Simulation summary

rhombohedral Ba<sub>6</sub>Sr<sub>7</sub> in R-3m by r2SCAN meta-GGA → electronic DOS at the Fermi energy 0.77 per eV per atom